Calculated properties

| compound | system | functional | remark | result |
|---|---|---|---|---|
| bare Mo(110) surface | reaction butanal → C4H7O* + H* (by C-H scission), 1.12 nm² cell | RPBE//r²SCAN+rVV10 | not checked against measurements | E(adsorbed products) − E(separated reactants) -1.08 eV |
| carbon-depositing step CH3C(C)CHC(C)C* → CH3C(C)CHCC* + C* on the (0001) face of ruthenium | - | RPBE//rev-vdW-DF2 | not checked against measurements | energy of reaction with all species adsorbed separately -0.24 eV |